DFT-r2SCAN run on WC-type TaC (P-6m2), +3.38% shear strain between [11-20] and [1-100] finished: mean distance to the nearest neighbour = 2.256 Å, shortest distance from C to its first shell of neighbours = 2.256 Å, longest distance from C to its first shell of neighbours = 2.278 Å
DFT-HSE06 run on double perovskite GeLa2MgO6 finished: lowest optical phonon at the zone centre (negative if imaginary) = 34.93 cm⁻¹